Computed values

crystal, symmetry, functional, energy of formation [eV per atom]
Rb4ZnCdPbSn, Cm, vdW-DF-cx, -0.21
Sc4SnC2Se, No. 187, r²SCAN, -1.12